## amorphous InGaZnO4, Ga atom (bonded to 5 O at 1.84 to 2.02 Å), defect-free, quenched sample 4
r2SCAN with semicore states results
remark: such values missed their lab check; a learned potential made the glass
gallium-71 quadrupolar coupling C_Q: -16.4 MHz

## amorphous In-Ga-Zn oxide (In:Ga:Zn = 2:3:1), Ga atom (bonded to 4 O; 3.43 Å from the defect) at an O vacancy holding one H (charge +1; as H on metal; the missing O was bonded to 1 In, 2 Ga and 1 Zn; nearest metals Ga at 2.0 Å, Ga at 2.2 Å, Zn at 2.2 Å, In at 2.6 Å and Ga at 2.9 Å)
HSE06 on r2SCAN geometries results
remark: such values missed their lab check; a learned potential made the glass; includes a lasting rearrangement of the glass; the sign means little, as η is near 1
gallium-71 quadrupolar coupling C_Q: 12.6 MHz